Compound	Symmetry	Theory	Remark	Formation energy from the elements [eV per atom]
Cu2Bi2O2SSe	P4mm	r2SCAN	doubtful: it includes the strain energy of another functional's geometry	-0.78
Ta4Nb2Mo5W	I4/mmm	r2SCAN	-	-0.16
ordered Zn0.5Cd0.5S0.5Se0.5	Cm	rev-vdW-DF2	-	-0.71
MgLuScIn	F-43m	AM05	-	-0.29
Na2Ga2OSe3	C2	PBEsol	-	-1.07
CaIrAl3	I4mm	SG4	-	-0.45
RbNaSe	P4/nmm	r2SCAN	-	-1.31
CdZn3SiO6	R3m	LDA	doubtful: it includes the strain energy of another functional's geometry	-1.71
NaSr2InI6	R3	MACE-MPA-0 (machine-learned potential)	-	-1.51
ordered Cd1.5Zn0.5SnO3	C2	LDA	doubtful: it includes the strain energy of another functional's geometry	-1.29
orthorhombic CuGeO3	Pmma	rVV10	not the ground state	-1.28
Na3LiSe2	P-4m2	PBEsol	-	-1.05
ZrIrSb	F-43m	PET-OMat-S+D3(BJ) (machine-learned potential)	-	-0.95
Zr3S3Se2Te	R3	rVV10	-	-1.43
Ni2GaSi	P63/mmc	MACE-MPA-0 (machine-learned potential)	-	-0.35
ordered Ta0.75Nb0.25NO	P1	HSE06	-	-1.98
TaVMoRh	F-43m	r2SCAN	-	-0.26
LiYRhSb	F-43m	LDA	-	-0.91
Li2CdGeSe2Te2	C2	TPSS	-	-0.65
Ga5N2As3	Imm2	rev-vdW-DF2	doubtful: it includes the strain energy of another functional's geometry	-0.22
Cs8AsPI2	C2/m	r2SCAN	-	-0.86
SnTeS4	P2/m	rev-vdW-DF2	-	-0.26
KPbSeI	R3m	rMS-RPBEl	-	-0.92
Ti4Ir	I4/m	HSE06	-	-0.49
ordered TiWGe0.5Si0.5	P4mm	MACE-MPA-0 (machine-learned potential)	-	-0.40
LaLuNb2O8	Cm	r2SCAN	-	-3.34
Fe3GaSb2	P6/mmm	LDA	doubtful: it includes the strain energy of another functional's geometry	0.05
Sn7Ge6PbSi2	Pm	HSE06	-	0.12
ordered SrTe0.25Se0.75	Pmmm	PBEsol	-	-1.98
CaGa2P2O7	R32	MACE-MPA-0 (machine-learned potential)	-	-2.15
Ba4S3Se	Pm-3m	PET-MAD-S 1.6+D3(BJ) (machine-learned potential)	-	-2.52
TaHf2Mo3Al2	C2	r2SCAN	-	-0.17